First-principles data

RhAuBi2 [P-3m1], 197Au Mössbauer spectrum by r2SCAN => nuclear quadrupole splitting of Au -2.36 mm/s, principal component of the electric field gradient at the gold site -22.3 ×10²¹ V/m², electric field gradient asymmetry η at the gold nucleus 0.00
CuIn4IrSr2 [Amm2, no. 38], Mössbauer hyperfine parameters of 193Ir by r2SCAN => nuclear quadrupole splitting of Ir 2.09 mm/s, principal component of the electric field gradient at the iridium site 13.4 ×10²¹ V/m², electric field gradient asymmetry η at the iridium nucleus 0.26
Ge2IrNiY [I-4m2, no. 119], Mössbauer hyperfine parameters of 193Ir by r2SCAN => nuclear quadrupole splitting of Ir -1.56 mm/s, principal component of the electric field gradient at the iridium site -10.1 ×10²¹ V/m², electric field gradient asymmetry η at the iridium nucleus 0.00
Au2Cu9Ni [P-1, no. 2], Mössbauer hyperfine parameters of 197Au by r2SCAN => nuclear quadrupole splitting of Au 0.79 mm/s, principal component of the electric field gradient at the gold site 7.36 ×10²¹ V/m², electric field gradient asymmetry η at the gold nucleus 0.18
Au2Cu2Ge [C2/m, no. 12], Mössbauer hyperfine parameters of 197Au by r2SCAN => nuclear quadrupole splitting of Au -1.28 mm/s, principal component of the electric field gradient at the gold site -11.6 ×10²¹ V/m², electric field gradient asymmetry η at the gold nucleus 0.53
IrSe4W [Cm, no. 8], Mössbauer hyperfine parameters of 193Ir by r²SCAN+rVV10 => nuclear quadrupole splitting of Ir 1.88 mm/s, principal component of the electric field gradient at the iridium site 12.2 ×10²¹ V/m², electric field gradient asymmetry η at the iridium nucleus 0.13
Al3Ir2 [P-3m1, no. 164], Mössbauer hyperfine parameters of 193Ir by r2SCAN => nuclear quadrupole splitting of Ir -0.30 mm/s, principal component of the electric field gradient at the iridium site -1.91 ×10²¹ V/m², electric field gradient asymmetry η at the iridium nucleus 0.00
Ir4LiZr3 [I4/mmm, no. 139], Mössbauer hyperfine parameters of 193Ir by r2SCAN => nuclear quadrupole splitting of Ir 1.59 mm/s, principal component of the electric field gradient at the iridium site 10.3 ×10²¹ V/m², electric field gradient asymmetry η at the iridium nucleus 0.02
AuBa8Bi5 [I-4, no. 82], Mössbauer hyperfine parameters of 197Au by r²SCAN+rVV10 => nuclear quadrupole splitting of Au -0.15 mm/s, principal component of the electric field gradient at the gold site -1.45 ×10²¹ V/m², electric field gradient asymmetry η at the gold nucleus 0.00
Fe4Rh15Ir [P4/mmm], 193Ir Mössbauer spectrum by r2SCAN => nuclear quadrupole splitting of Ir -0.46 mm/s, principal component of the electric field gradient at the iridium site -2.95 ×10²¹ V/m², electric field gradient asymmetry η at the iridium nucleus 0.00
AuMgPd4 [Cmmm, no. 65], Mössbauer hyperfine parameters of 197Au by r2SCAN => nuclear quadrupole splitting of Au -1.39 mm/s, principal component of the electric field gradient at the gold site -13.0 ×10²¹ V/m², electric field gradient asymmetry η at the gold nucleus 0.20
Ge3IrLa4 [Pmm2, no. 25], Mössbauer hyperfine parameters of 193Ir by r2SCAN => nuclear quadrupole splitting of Ir -3.34 mm/s, principal component of the electric field gradient at the iridium site -19.0 ×10²¹ V/m², electric field gradient asymmetry η at the iridium nucleus 0.95